With r2SCAN meta-GGA, we obtain for Ba2Au2In(100) surface (C2/c) an E_ads(H) from r2SCAN of -0.15 eV.
With r2SCAN meta-GGA, we obtain for MnAu8(110) surface (I4/mmm) an E_ads(H) from r2SCAN of 0.11 eV, an E_ads(O) from r2SCAN of 2.11 eV and a hydrogen adsorption energy minus oxygen adsorption energy with the r2SCAN meta-GGA functional of -2.00 eV.
Calculations on Pd3TlH(111) surface (Pm-3m) with r2SCAN meta-GGA yield an E_ads(H) from r2SCAN of -0.54 eV, an E_ads(S) from r2SCAN of -0.621 eV and a hydrogen adsorption energy minus sulfur adsorption energy with the r2SCAN meta-GGA functional of 0.08 eV.
Calculations on stannite Cu2HgSnSe4(001) surface with r2SCAN meta-GGA yield an E_ads(H) from r2SCAN of 0.819 eV.
With r2SCAN meta-GGA, we obtain for Ti2NbGa(110) surface (Cmcm) an E_ads(H) from r2SCAN of -1.15 eV, an adsorption energy of OH calculated with the r²SCAN functional of -2.175 eV and an E_ads(H) − E_ads(OH) (r²SCAN) of 1.02 eV.
With r2SCAN meta-GGA, we obtain for the (100) surface of ZrIrAl (Amm2) an E_ads(H) from r2SCAN of -0.736 eV.
With r2SCAN meta-GGA, we obtain for Pd6Ag3Ge(11-3) surface (C2/m) (slab: large) an E_ads(H) from r2SCAN of -0.55 eV, an E_ads(S) from r2SCAN of -1.343 eV and a hydrogen adsorption energy minus sulfur adsorption energy with the r2SCAN meta-GGA functional of 0.79 eV.
Calculations on FeCo6Al5(010) surface (Cmmm) with r2SCAN meta-GGA yield an E_ads(H) from r2SCAN of -0.557 eV, an adsorption energy of CO calculated with the r²SCAN functional of -1.96 eV and an E_ads(H) − E_ads(CO) (r²SCAN) of 1.41 eV.
Calculations on Mn7AuN2(001) surface (P4/mmm) (slab: large) with r2SCAN meta-GGA yield an E_ads(H) from r2SCAN of -0.20 eV, an E_ads(N) from r2SCAN of -1.17 eV and a hydrogen adsorption energy minus nitrogen adsorption energy with the r2SCAN meta-GGA functional of 0.97 eV.
Calculations on the (101) surface of L10 NiPt (P4/mmm) with r2SCAN meta-GGA yield an E_ads(H) from r2SCAN of -0.431 eV.
With r2SCAN meta-GGA, we obtain for Rh7Pt5(001) surface (C2/m) an E_ads(H) from r2SCAN of -0.61 eV, an adsorption energy of CO calculated with the r²SCAN functional of -2.11 eV and an E_ads(H) − E_ads(CO) (r²SCAN) of 1.50 eV.
Calculations on L12 Pt3In(111) surface (Pm-3m) with r2SCAN meta-GGA yield an E_ads(H) from r2SCAN of -0.66 eV, an E_ads(O) from r2SCAN of 1.20 eV and a hydrogen adsorption energy minus oxygen adsorption energy with the r2SCAN meta-GGA functional of -1.87 eV.